Calculated properties

[r2SCAN] AgAuMg2 [P4/mmm, #123], Ca-for-Mg substitution, 1 in 16: substitutional energy = 0.13 eV